compound, symmetry, system, theory, remark, result
amorphous indium gallium zinc oxide with an atomic ratio of In:Ga:Zn = 10:1:1, -, "O atom (bonded to 4 In; 3.99 Å from the defect) at interstitial H (charge -1; as H on metal; nearest metals In at 1.9 Å, In at 2.3 Å, In at 2.9 Å, Ga at 3.1 Å and Ga at 3.4 Å)", r²SCAN, such values missed their lab check; a learned potential made the glass; usually not the lowest form at this charge, ¹⁷O NMR quadrupolar coupling parameter C_Q 1.24 MHz; quadrupole asymmetry parameter η 0.76
H-terminated Si(001)-(2×1) except at the reaction site, -, "reaction Ge2H6(g) → GeH3* + GeH3* (dissociative adsorption; GeH3 goes to the Si atom and GeH3 to the Sb atom) at the two atoms of one dimer (bare Si and bare Sb), 2.36 nm² cell", r2SCAN+rVV10, not checked against measurements; other bonds change too; the surface rearranged as it relaxed, energy of the product relative to the separated reactants -0.45 eV
molybdenum, "Im-3m, No. 229", "free-standing (111) nanofilm (thickness 0.73 nm), 8 atomic layers, with 5.8 F atoms/nm² adsorbed in an ordered layer on the top face, 300 K, current along [1-21]", RPBE on rescaled r2SCAN geometries, not checked against measurements, "width-normalized ballistic conductance 5.79 G₀/nm; area-specific ballistic conductance G_bal/A 0.613 ×10¹⁵ S/m²; Sharvin conductance per unit area relative to the bulk value 0.506; bulk-normalized conductivity (CRTA, same τ as bulk) 0.158; ballistic conductance ratio G/G_clean (same crystallographic direction) 0.805"
ZrAl, Cmcm, Al on Zr's site, r2SCAN + dilute-defect thermodynamics, not checked against measurements, effective defect formation energy in the stoichiometric compound at low temperature 1.34 eV